Relaxed structures from a DFT study of IrCp(CO) adsorbed on Ir(100)

They can include metastable forms and reference structures, such as a clean host or a free molecule. Learned potentials proposed many of the starting structures, and made any amorphous part.

A slab (C6H5Ir81O), relaxed in rev-vdW-DF2 with the first 48 atoms held:
93
Lattice="10.9144 0 0 0 10.9144 0 0 0 25" pbc="T T F"
Ir 0 0 6
Ir 2.729 0 6
Ir 5.457 0 6
Ir 8.186 0 6
Ir 0 2.729 6
Ir 2.729 2.729 6
Ir 5.457 2.729 6
Ir 8.186 2.729 6
Ir 0 5.457 6
Ir 2.729 5.457 6
Ir 5.457 5.457 6
Ir 8.186 5.457 6
Ir 0 8.186 6
Ir 2.729 8.186 6
Ir 5.457 8.186 6
Ir 8.186 8.186 6
Ir 1.364 1.364 7.929
Ir 4.093 1.364 7.929
Ir 6.822 1.364 7.929
Ir 9.55 1.364 7.929
Ir 1.364 4.093 7.929
Ir 4.093 4.093 7.929
Ir 6.822 4.093 7.929
Ir 9.55 4.093 7.929
Ir 1.364 6.822 7.929
Ir 4.093 6.822 7.929
Ir 6.822 6.822 7.929
Ir 9.55 6.822 7.929
Ir 1.364 9.55 7.929
Ir 4.093 9.55 7.929
Ir 6.822 9.55 7.929
Ir 9.55 9.55 7.929
Ir 0 0 9.859
Ir 2.729 0 9.859
Ir 5.457 0 9.859
Ir 8.186 0 9.859
Ir 0 2.729 9.859
Ir 2.729 2.729 9.859
Ir 5.457 2.729 9.859
Ir 8.186 2.729 9.859
Ir 0 5.457 9.859
Ir 2.729 5.457 9.859
Ir 5.457 5.457 9.859
Ir 8.186 5.457 9.859
Ir 0 8.186 9.859
Ir 2.729 8.186 9.859
Ir 5.457 8.186 9.859
Ir 8.186 8.186 9.859
Ir 1.357 1.359 11.833
Ir 4.089 1.372 11.801
Ir 6.813 1.369 11.815
Ir 9.548 1.366 11.82
Ir 1.359 4.093 11.813
Ir 4.096 4.093 11.797
Ir 6.815 4.093 11.804
Ir 9.546 4.093 11.806
Ir 1.357 6.827 11.832
Ir 4.09 6.814 11.801
Ir 6.813 6.817 11.815
Ir 9.549 6.821 11.821
Ir 4.074 9.55 11.823
Ir 6.809 9.55 11.816
Ir 9.567 9.55 11.833
Ir 1.355 9.55 11.878
Ir 5.441 0.009 13.63
Ir 2.732 2.747 13.627
Ir 5.458 2.733 13.634
Ir 8.177 2.746 13.633
Ir 10.904 2.744 13.639
Ir 2.732 5.439 13.627
Ir 8.177 5.44 13.633
Ir 10.905 5.442 13.639
Ir 5.458 5.453 13.634
Ir 5.441 8.177 13.63
Ir 2.772 0.109 13.695
Ir 2.772 8.077 13.694
Ir 8.168 8.192 13.654
Ir 8.169 10.909 13.653
Ir 10.855 0.033 13.8
Ir 10.854 8.152 13.8
Ir 1.64 9.55 15.396
C 8.566 8.798 15.653
C 8.567 10.304 15.652
C 9.988 8.365 15.846
C 9.989 10.737 15.846
H 10.145 0.795 16.323
H 10.144 7.392 16.323
H 7.799 8.301 16.262
H 7.8 10.803 16.262
C 10.736 9.55 16.396
C 2.883 9.535 16.769
H 10.911 9.55 17.485
O 3.681 9.527 17.611

A slab (C6H5Ir81O), relaxed in rev-vdW-DF2 with the first 48 atoms held:
93
Lattice="10.9144 0 0 0 10.9144 0 0 0 25" pbc="T T F"
Ir 0 0 6
Ir 2.729 0 6
Ir 5.457 0 6
Ir 8.186 0 6
Ir 0 2.729 6
Ir 2.729 2.729 6
Ir 5.457 2.729 6
Ir 8.186 2.729 6
Ir 0 5.457 6
Ir 2.729 5.457 6
Ir 5.457 5.457 6
Ir 8.186 5.457 6
Ir 0 8.186 6
Ir 2.729 8.186 6
Ir 5.457 8.186 6
Ir 8.186 8.186 6
Ir 1.364 1.364 7.929
Ir 4.093 1.364 7.929
Ir 6.822 1.364 7.929
Ir 9.55 1.364 7.929
Ir 1.364 4.093 7.929
Ir 4.093 4.093 7.929
Ir 6.822 4.093 7.929
Ir 9.55 4.093 7.929
Ir 1.364 6.822 7.929
Ir 4.093 6.822 7.929
Ir 6.822 6.822 7.929
Ir 9.55 6.822 7.929
Ir 1.364 9.55 7.929
Ir 4.093 9.55 7.929
Ir 6.822 9.55 7.929
Ir 9.55 9.55 7.929
Ir 0 0 9.859
Ir 2.729 0 9.859
Ir 5.457 0 9.859
Ir 8.186 0 9.859
Ir 0 2.729 9.859
Ir 2.729 2.729 9.859
Ir 5.457 2.729 9.859
Ir 8.186 2.729 9.859
Ir 0 5.457 9.859
Ir 2.729 5.457 9.859
Ir 5.457 5.457 9.859
Ir 8.186 5.457 9.859
Ir 0 8.186 9.859
Ir 2.729 8.186 9.859
Ir 5.457 8.186 9.859
Ir 8.186 8.186 9.859
Ir 1.357 1.358 11.833
Ir 4.089 1.372 11.801
Ir 6.813 1.368 11.815
Ir 9.548 1.366 11.819
Ir 1.359 4.092 11.813
Ir 4.096 4.093 11.797
Ir 6.815 4.093 11.804
Ir 9.546 4.093 11.806
Ir 1.357 6.827 11.832
Ir 4.089 6.814 11.801
Ir 6.813 6.817 11.814
Ir 9.549 6.821 11.821
Ir 4.074 9.55 11.822
Ir 6.809 9.55 11.816
Ir 9.567 9.55 11.833
Ir 1.355 9.55 11.878
Ir 5.441 0.009 13.63
Ir 2.732 2.746 13.627
Ir 5.457 2.733 13.633
Ir 8.177 2.746 13.633
Ir 10.904 2.743 13.639
Ir 2.732 5.439 13.626
Ir 8.177 5.439 13.633
Ir 10.905 5.442 13.639
Ir 5.457 5.453 13.633
Ir 5.441 8.177 13.63
Ir 2.772 0.109 13.695
Ir 2.772 8.077 13.693
Ir 8.167 8.193 13.654
Ir 8.169 10.909 13.653
Ir 10.856 0.032 13.8
Ir 10.852 8.151 13.8
Ir 1.639 9.549 15.396
C 8.564 8.8 15.652
C 8.567 10.305 15.652
C 9.985 8.363 15.845
C 9.991 10.735 15.846
H 10.149 0.793 16.324
H 10.139 7.389 16.321
H 7.795 8.303 16.262
H 7.801 10.805 16.262
C 10.735 9.547 16.395
C 2.881 9.492 16.769
H 10.91 9.545 17.485
O 3.678 9.458 17.611

A slab (C6H5Ir81O), relaxed in rev-vdW-DF2 with the first 48 atoms held:
93
Lattice="10.9144 0 0 0 10.9144 0 0 0 25" pbc="T T F"
Ir 0 0 6
Ir 2.729 0 6
Ir 5.457 0 6
Ir 8.186 0 6
Ir 0 2.729 6
Ir 2.729 2.729 6
Ir 5.457 2.729 6
Ir 8.186 2.729 6
Ir 0 5.457 6
Ir 2.729 5.457 6
Ir 5.457 5.457 6
Ir 8.186 5.457 6
Ir 0 8.186 6
Ir 2.729 8.186 6
Ir 5.457 8.186 6
Ir 8.186 8.186 6
Ir 1.364 1.364 7.929
Ir 4.093 1.364 7.929
Ir 6.822 1.364 7.929
Ir 9.55 1.364 7.929
Ir 1.364 4.093 7.929
Ir 4.093 4.093 7.929
Ir 6.822 4.093 7.929
Ir 9.55 4.093 7.929
Ir 1.364 6.822 7.929
Ir 4.093 6.822 7.929
Ir 6.822 6.822 7.929
Ir 9.55 6.822 7.929
Ir 1.364 9.55 7.929
Ir 4.093 9.55 7.929
Ir 6.822 9.55 7.929
Ir 9.55 9.55 7.929
Ir 0 0 9.859
Ir 2.729 0 9.859
Ir 5.457 0 9.859
Ir 8.186 0 9.859
Ir 0 2.729 9.859
Ir 2.729 2.729 9.859
Ir 5.457 2.729 9.859
Ir 8.186 2.729 9.859
Ir 0 5.457 9.859
Ir 2.729 5.457 9.859
Ir 5.457 5.457 9.859
Ir 8.186 5.457 9.859
Ir 0 8.186 9.859
Ir 2.729 8.186 9.859
Ir 5.457 8.186 9.859
Ir 8.186 8.186 9.859
Ir 1.361 1.365 11.807
Ir 4.093 1.352 11.812
Ir 6.824 1.365 11.808
Ir 9.55 1.366 11.811
Ir 1.372 4.104 11.827
Ir 4.093 4.085 11.843
Ir 6.814 4.104 11.827
Ir 9.55 4.099 11.823
Ir 1.364 6.832 11.814
Ir 4.093 6.805 11.827
Ir 6.823 6.832 11.813
Ir 9.551 6.818 11.822
Ir 4.093 9.532 11.816
Ir 1.357 9.552 11.802
Ir 6.828 9.552 11.803
Ir 9.55 9.552 11.81
Ir 2.702 2.675 13.633
Ir 5.483 2.676 13.633
Ir 8.192 2.725 13.637
Ir 10.908 2.724 13.637
Ir 0.004 5.459 13.642
Ir 8.182 5.459 13.642
Ir 8.19 8.192 13.632
Ir 10.91 8.192 13.632
Ir -0.001 10.913 13.635
Ir 2.723 10.899 13.626
Ir 5.462 10.898 13.627
Ir 8.186 10.913 13.635
Ir 2.711 8.197 13.665
Ir 5.476 8.199 13.666
Ir 2.714 5.407 13.783
Ir 5.472 5.411 13.779
C 4.098 4.892 15.274
Ir 4.089 6.993 15.558
O 4.111 4.009 16.107
H 3.589 9.71 16.556
C 3.83 8.719 16.934
H 6.085 8.715 16.911
C 5.157 8.19 17.119
C 2.884 7.702 17.308
H 1.802 7.792 17.265
C 5.029 6.848 17.6
C 3.628 6.55 17.715
H 5.844 6.158 17.8
H 3.212 5.588 18.002
